With RPBE on rescaled r²SCAN geometries, we obtain for an isolated 3.93 nm thick (100) slab of Cu (space group Fm$\bar{3}$m, no. 225) (22 monolayers) (remark: not checked against measurements) an E − E$_{bulk}$ per atom at 0 K of 0.046 eV/atom and a surface excess energy based on nominal area at 0 K of 1.21 J/m^2.
With scalar-relativistic r²SCAN, we obtain for a pair of neutral Li and N atoms in vacuum (most stable electronic state found within the spin-unrestricted approach) a total spin squared ⟨S²⟩ at an interatomic distance of 0.25 Å of 0.00, a total spin squared ⟨S²⟩ at an interatomic distance of 0.3 Å of 0.00, a total spin squared ⟨S²⟩ at an interatomic distance of 0.35 Å of 0.00, a total spin squared ⟨S²⟩ at an interatomic distance of 0.4 Å of 0.00, a total spin squared ⟨S²⟩ at an interatomic distance of 0.45 Å of 0.00 and a total spin squared ⟨S²⟩ at an interatomic distance of 0.5 Å of 0.00.